First-principles data

| compound | space group | theory | remark | result |
|---|---|---|---|---|
| tetragonal LaOs2Ga2C | P4/mmm, tetragonal | r2SCAN+SOC | - | average DOS within approximately ±0.2 eV of the Fermi level 0.523 states/eV per atom |
| monoclinic Y6O3N2 | C2/m, monoclinic | r²SCAN | - | formation energy -2.42 eV per atom |
| orthorhombic Y2ScAlN4 | Pmm2, orthorhombic | r²SCAN | - | mean atomic volume 12.4 Å3/atom |
| hexagonal W2TiSe6 | P-6m2, hexagonal | GFN1-xTB (tight binding) | doubtful: it relaxed to a cell whose proportions differ from the given one's by over 8%; without LO-TO splitting | top zone-centre optical mode 305 cm^-1 |